Computed values

We ran DFT (PBEsol) on Ir4Mn (space group C2/m) (at 8 GPa) and found that its volume per atom is 13.3 Å³ per atom.
When CH6N4O4 (space group P21/c) (at 6 GPa) is calculated with PBEsol+D3, the calculated band gap Eg is 1.23 eV.
When GeTe2 (germanium ditelluride) (space group I4/mcm) is calculated with DFT (PBEsol), the ΔHf is 0.06 eV/atom.
We ran MACE-MPA-0 (machine-learned potential) on C3Cr2Ta2 (space group C2/m) and found that its volume per atom is 10.6 Å³ per atom.
We ran r2SCAN meta-GGA on Nb11Ta (space group Cmmm) (at 3 GPa) (remark: doubtful: the k-mesh, or the interpolation on it, may be too coarse) and found that its unit-cell edge length a is 4.656 Å, its unit-cell edge length b is 13.93 Å, its shortest bond length from Nb to its first coordination sphere is 2.826 Å and its maximum first-shell Nb–neighbour separation r_max is 2.854 Å.
We ran DFT (PBEsol) on Sr2Ni4Mg3Zn3 (space group P2/m) and found that its density of states within about 0.4 eV of the Fermi energy is 0.526 states/eV per atom, its shear modulus (VRH average) is 35.03 GPa, its aggregate Young's modulus Y (VRH) is 89.65 GPa, its energy relative to the Cmmm ordering is -21.27 meV atom⁻¹, its Poisson's ratio from the Hill-averaged bulk and shear moduli is 0.280 and its polycrystalline longitudinal sound velocity is 4.669 km/s.
We ran DFT (PBEsol) on BMn6Si2 (space group P-62m) (no spin) and found that its density of states within about 0.2 eV of the Fermi energy is 1.581 states/eV per atom and its E − EFM (FM-initialized reference) is 84.45 meV per Mn atom.
When Mo2Te8TiW (space group Imm2) (+2.4% uniaxial strain along [010], other dimensions held) is calculated with optPBE-vdW, the density of states within about 0.4 eV of the Fermi energy is 0.488 states/eV per atom.
We ran r2SCAN meta-GGA on CuNi2Pd2 (space group Cmcm) and found that its volume per atom is 12.6 Å³ per atom.
When Na2PS4Tl (space group I-42m) is calculated with optPBE-vdW (remark: doubtful), the harmonic average of the effective mass of holes over crystal directions is 0.814 m₀.
We ran PET-OMat-S (machine-learned potential) on Al7CoMoNb2 (space group Cm) and found that its K0 is 135 GPa.
When CdMg3S3Se (space group Pmm2) is calculated with HSE06 hybrid DFT (remark: doubtful: it includes the strain energy of another functional's geometry), the ΔHf is -1.31 eV/atom.